r²SCAN predicts that tetragonal ordered GeZr0.5Hf0.5O3 in P4/mmm has a formation energy from the elements of -2.26 eV atom⁻¹.